DFT results

With r2SCAN, we obtain for D023 zirconium trialuminide (space group I4/mmm, #139) a plasma energy of 4.5 eV, a root mean square Fermi speed of 0.74 ×10⁶ m/s, a coupling weighted logarithmic mean phonon energy of 27 meV, a coupling weighted root mean square phonon energy of 30 meV, a lambda times mean square phonon energy of 160 meV² and a phonon energy below which half of lambda lies of 28 meV.
With r2SCAN, we obtain for Ta8W (space group I4/mmm, #139) a plasma energy of 6.9 eV, a root mean square Fermi speed of 0.55 ×10⁶ m/s, a coupling weighted logarithmic mean phonon energy of 13 meV, a coupling weighted root mean square phonon energy of 15 meV, a lambda times mean square phonon energy of 170 meV² and a phonon energy below which half of lambda lies of 14 meV.